DFT results

PET-OMat-S (machine-learned potential) predicts that a La_Sr center in orthorhombic SrCaC₂As₄ in No. 47 (substituted fraction x = 1/4) has a substitution energy E_sub of -0.5 eV.
WC gives a Sb_Ge center (site 1 of 2) in tetragonal ordered Ge₂.₅Si₀.₅N₄ in No. 82 (substituted fraction x = 1/10) (remark: doubtful: it includes the strain energy of another functional's geometry) a substitution energy E_sub of 3.1 eV.
SevenNet-l3i5 (machine-learned potential) predicts that In substituting for Sn in Mg2SnGeO6 in R3 (1 in 4) has a substitution energy E_sub of 1.3 eV.
GGA-PBE predicts that a Cl_S center in a sheet of TiSTe (in-plane ε_xx = ε_yy = +3%, 1/12 substitution) (remark: doubtful: it includes the strain energy of another functional's geometry) has a substitution energy E_sub of -0.1 eV.